First-principles data

Within r²SCAN+rVV10, antifluorite Na₂O (110) on a cubic ZnS (110) substrate is found to have a W_sep of 1.51 J/m^2, a shortest film–substrate distance of 1.99 Å and an interface dipole potential of -3.30 eV. orthorhombic YGe (001) on an orthorhombic SrCO₃ (100) substrate was studied in r²SCAN+rVV10 (remark: this method failed a lab check: work of separation), where its W_sep equals 0.753 J/m^2. Within r²SCAN+rVV10, H-phase Ti₂AlN (0001) on a cubic CoGa (111) substrate is found to have a W_sep of 5.04 J/m^2, a shortest film–substrate distance of 2.19 Å and a contact potential difference Φ(Ti₂AlN) − Φ(CoGa) of 0.377 eV. tetragonal Sn (100) on a cubic ScPt₃ (100) substrate, lattice match 3 was studied in r²SCAN+rVV10, where its W_sep equals 3.21 J/m^2, its shortest film–substrate distance equals 2.66 Å and its contact potential difference Φ(Sn) − Φ(ScPt₃) equals -1.05 eV. Within r²SCAN+rVV10, orthorhombic AlGaN₂ (010) [wurtzite (10-10)] on a zircon-type YVO₄ (110) substrate is found to have a W_sep of 1.31 J/m^2, a shortest film–substrate distance of 1.90 Å and an interface dipole potential of 0.339 eV. monoclinic Ni₃Sn₄ (001) on a cubic HoTl (100) substrate was studied in r²SCAN+rVV10, where its W_sep equals 2.81 J/m^2, its shortest film–substrate distance equals 2.57 Å and its contact potential difference Φ(Ni₃Sn₄) − Φ(HoTl) equals 0.947 eV. Within r²SCAN+rVV10, tetragonal SrTiN₂ (001) on a cubic ZnSe (110) substrate is found to have a W_sep of 0.803 J/m^2, a shortest film–substrate distance of 1.93 Å and an interface dipole potential of -2.50 eV. Within r²SCAN+rVV10, tetragonal WSi₂ (001) on a tetragonal La₂O₂Te (101) substrate, lattice match 2 (remark: this method failed a lab check: work of separation) is found to have a W_sep of 0.776 J/m^2. cubic BP (100) on a hexagonal BaAgP (101̄0) substrate was studied in r²SCAN+rVV10, where its W_sep equals 1.73 J/m^2, its shortest film–substrate distance equals 2.21 Å and its interface dipole potential equals 1.73 eV. Pnma BaSi2O5(100) on P212121 BaSiO3(001) was studied in r²SCAN+rVV10, where its W_sep equals 0.804 J/m^2, its shortest film–substrate distance equals 2.53 Å and its interface dipole potential equals -0.704 eV. Within r²SCAN+rVV10, monoclinic La₂SiO₅ (100) on an orthorhombic Ca₃VN₃ (100) substrate is found to have a W_sep of 1.02 J/m^2, a shortest film–substrate distance of 2.28 Å and an interface dipole potential of -0.498 eV. Within r²SCAN+rVV10, monoclinic Bi₂In₄S₉ (001) on a cubic LaAlO₃ (110) substrate, lattice match 2 is found to have a W_sep of 1.10 J/m^2, a shortest film–substrate distance of 2.18 Å and an interface dipole potential of 0.854 eV. cubic CrN (100) on a cubic TiPtGe (100) substrate was studied in r²SCAN+rVV10, where its W_sep equals 1.59 J/m^2, its shortest film–substrate distance equals 2.02 Å and its interface dipole potential equals -0.490 eV. R-3m RbDyO2(10-11) on F-43m GaAs(110) was studied in r²SCAN+rVV10, where its W_sep equals 0.846 J/m^2, its shortest film–substrate distance equals 1.86 Å and its interface dipole potential equals -3.10 eV. Within r²SCAN+rVV10, B1 NdTe (100) on a matlockite-type BaHBr (001) substrate (remark: this method failed a lab check: work of separation) is found to have a W_sep of 0.707 J/m^2. Fm-3m Li2Se(111) on Fd-3m Ge(111) was studied in r²SCAN+rVV10, where its W_sep equals 0.583 J/m^2, its shortest film–substrate distance equals 2.98 Å and its interface dipole potential equals -1.18 eV. Within r²SCAN+rVV10, 413 MAX phase AlTi₄N₃ (0001) on a H-phase Ti₂AlN (0001) substrate, lattice match 2 is found to have a W_sep of 4.87 J/m^2, a shortest film–substrate distance of 2.63 Å and a contact potential difference Φ(AlTi₄N₃) − Φ(Ti₂AlN) of 0.0176 eV. Fm-3m Al(100) on P63/mmc PtSb(10-10) was studied in r²SCAN+rVV10, where its W_sep equals 1.85 J/m^2, its shortest film–substrate distance equals 2.45 Å and its contact potential difference Φ(Al) − Φ(PtSb) equals -0.312 eV. cubic ZnSe (110) on a tetragonal HgCdTe₂ (100) [zincblende (110)] substrate was studied in r²SCAN+rVV10, where its W_sep equals 0.165 J/m^2, its shortest film–substrate distance equals 2.73 Å and its interface dipole potential equals 0.281 eV. Within r²SCAN+rVV10, face-centered cubic Pt (111) on a cubic Cs₂TeCl₆ (111) substrate (remark: this method failed a lab check: work of separation) is found to have a W_sep of 0.492 J/m^2. hexagonal WB₂ (0001) on a face-centered cubic Au (111) substrate was studied in r²SCAN+rVV10, where its W_sep equals 4.33 J/m^2, its shortest film–substrate distance equals 2.82 Å and its contact potential difference Φ(WB₂) − Φ(Au) equals -0.296 eV. tetragonal Rb₂HgO₂ (110) on a hexagonal CdSe (101̄0) substrate was studied in r²SCAN+rVV10, where its W_sep equals 0.510 J/m^2, its shortest film–substrate distance equals 2.25 Å and its interface dipole potential equals -2.01 eV. hexagonal YGa₂ (101̄1) on a trigonal CaMg₂As₂ (0001) substrate, lattice match 2 was studied in r²SCAN+rVV10 (remark: this method failed a lab check: work of separation), where its W_sep equals 1.18 J/m^2. Within r²SCAN+rVV10, P-43m Cu3VS4(110) on F-43m InP(110) is found to have a W_sep of 0.849 J/m^2, a shortest film–substrate distance of 2.18 Å and an interface dipole potential of 1.04 eV. rhombohedral LiRhO₂ (0001) on a hexagonal BN (0001) substrate was studied in r²SCAN+rVV10, where its W_sep equals 0.420 J/m^2, its shortest film–substrate distance equals 2.43 Å and its interface dipole potential equals 0.135 eV. monoclinic Cu₆Sn₅ (001) on a cubic InSb (110) substrate was studied in r²SCAN+rVV10 (remark: this method failed a lab check: work of separation), where its W_sep equals 1.01 J/m^2. Within r²SCAN+rVV10, B2 HoHg (100) on a tetragonal BaSe₃ (001) substrate (remark: this method failed a lab check: work of separation) is found to have a W_sep of 3.62 J/m^2. tetragonal TaMoN (001) on a FeB-type TiB (001) substrate was studied in r²SCAN+rVV10, where its W_sep equals 3.90 J/m^2, its shortest film–substrate distance equals 1.97 Å and its contact potential difference Φ(TaMoN) − Φ(TiB) equals -0.923 eV. Within r²SCAN+rVV10, face-centered cubic Au (100) on a tetragonal Ca₄Sb₂O (001) substrate (remark: this method failed a lab check: work of separation) is found to have a W_sep of 1.50 J/m^2. Within r²SCAN+rVV10, I4/mmm Ca2ZnN2(001) on Pm-3m BaSnO3(100) is found to have a W_sep of 1.85 J/m^2, a shortest film–substrate distance of 2.12 Å and an interface dipole potential of -1.65 eV. Within r²SCAN+rVV10, Fm-3m BaSe(100) on P213 RuGe(100) is found to have a W_sep of 1.43 J/m^2, a shortest film–substrate distance of 2.54 Å and an interface dipole potential of -1.20 eV. face-centered cubic Au (111) on a palmierite-type Sr₃V₂O₈ (0001) substrate was studied in r²SCAN+rVV10 (remark: this method failed a lab check: work of separation), where its W_sep equals 0.564 J/m^2.